| compound | case | method | remark | solution energy per atom at the energetically most favourable site, relative to spin-triplet O2(g) [eV] |
|---|---|---|---|---|
| additional O atom in a-TaC | one cell, most stable site, distances to neighboring Ta atoms 2.02, 2.02 and 2.06 Å, without ZPE correction | DFT-r2SCAN | not checked against measurements; a site's energy may be too low, if the glass itself settled; a most stable site has a host atom moved to another place, and a lower one may have been missed; a learned potential made the glass | -3.89 |